| formula | system | method | remark | ionization potential [eV] |
|---|---|---|---|---|
| Zn$_{2}$PBr | 2D form, double layer, interlayer rotation 180°, Br at the Zn top site | PBE+D3(BJ) | doubtful | 4.1 |
| gallium selenide | 2D form, double layer, interlayer rotation 180°, Se at the Ga top site | PBE+D3(BJ) | - | 5.5 |
| InScSTe2 | sheet, two layers, parallel, S over Te | HSEsol | doubtful | 4.9 |
| SnZnTe$_{2}$ | 2D form, 180°-twisted bilayer with Te in the hollow position | PBEsol+D3(BJ) | doubtful | 5.6 |
| tin disulfide | 2D form, parallel bilayer, S-on-S stacking | HSEsol | - | 7.4 |
| cadmium chloride | 2D form, parallel-stacked bilayer with Cl directly above non-interfacial Cl | HSE03 | - | 8.8 |
| platinum disulfide | 2D form, parallel-stacked bilayer with S directly above non-interfacial S | PBE | - | 5.5 |
| zirconium nitride bromide | 2D form, 2L, parallel, top-layer Br over bottom-layer Zr | LDA | - | 6.4 |
| WSSe | 2D form, double layer, interlayer rotation 180°, S at the W top site | HSE06@PBE | doubtful | 4.5 |
| CdBr2 | sheet | HSEsol | - | 8.1 |
| BiSbSeTe$_{2}$ | 2D form, 2L, parallel, top-layer Te over bottom-layer Sb | r2SCAN+D3(BJ) | doubtful | 5.1 |
| PtSSe | 2D form, parallel bilayer, Se-on-Se stacking | PBE | doubtful | 5.7 |
| indium monoselenide | 2D form, 180°-twisted bilayer with Se in the hollow position | PBEsol | - | 5.4 |
| AsSbSe$_{2}$Te | 2D form, parallel bilayer, Se-on-Se stacking | r2SCAN | doubtful | 5.5 |
| molybdenum ditelluride | 2D form, 180°-twisted bilayer with Te in the hollow position | HSE06 | - | 5.2 |
| copper(I) iodide | 2D form | PBEsol+D3(BJ)+SOC | - | 4.4 |